crystal, symmetry, functional, result
MgGe2Br6, "C2/m, no. 12", r²SCAN+rVV10, E_hull 14 meV atom⁻¹; E_coh per atom 3.02 eV/atom; volumetric mass density 4.21 g/cm3
OsSc3C3, "Cmcm, no. 63", r2SCAN, interband part of Im ε(ω) at a photon energy of 3 eV 13; interband part of Im ε(ω) at a photon energy of 5 eV 8.1
Mg6PdBi3, P21/m, r²SCAN+rVV10, calculated band gap 0.0 eV
AgPd2As, "Cmcm, no. 63", r2SCAN, bulk modulus K 124 GPa
CaY3Pt4, Pm, r2SCAN, Drude plasma energy ħΩ_p 3.53 eV; RMS Fermi velocity 4.57 ×10⁵ m/s; electrical resistivity times electron MFP 19.3 ×10⁻¹⁶ Ω m²; lowest plasma frequency ωp 3.03 eV; maximum plasma frequency 3.76 eV; ρλ along the most favorable axis 17.2 ×10⁻¹⁶ Ω m²
Pd8Sb2As, C2/m, r2SCAN, σ_abs/V for a small spherical nanoparticle in water at λ = 400–700 nm 20 μm²/μm³; σ_abs/V for a small spherical nanoparticle in water at λ = 700–1350 nm 5.3 μm²/μm³
CdHgBaBr6, "P312, no. 149", HSE06, calculated band gap 3.3 eV
Ti5MnN6, "C2/m, no. 12", r2SCAN, N(EF) 0.39 per eV per atom
Ni5Co, "Amm2, no. 38", r2SCAN, N(EF) 1.29 per eV per atom
LaAg2Zn5, Immm, r2SCAN, σ_abs/V for a small spherical nanoparticle in water at λ = 400–700 nm 21 μm²/μm³; σ_abs/V for a small spherical nanoparticle in water at λ = 700–1350 nm 3.4 μm²/μm³
Zn2CuRh, "Fm-3m, no. 225", r2SCAN, V/N 13 Å³ per atom
AlMnSi, "I4mm, no. 107", r²SCAN shifted to the HSE06 gap, static index of refraction (electronic only) 3.85; high-frequency dielectric constant 14.8; refractive index n (λ = 589 nm) 4.30; long-wavelength birefringence 0.050; birefringence at 589 nm 0.079; direct absorption onset at α = 1 μm⁻¹ 2.40 eV